formula, symmetry, method, remark, result
Co2PdInSe4, "P-42m, tetragonal", DFT-r2SCAN, -, total magnetic moment per atom 0.00 μB per atom
KPrZr2F12, "R-3m, rhombohedral", DFT-PBE, 4f levels left out, calculated band-gap energy 6.73 eV
CsInBr3, "Fm-3m, cubic", DFT-r2SCAN, -, enthalpy of formation -1.43 eV/atom
In2AlI7, "P1, triclinic", DFT-PBEsol, -, calculated minimum direct energy gap 2.04 eV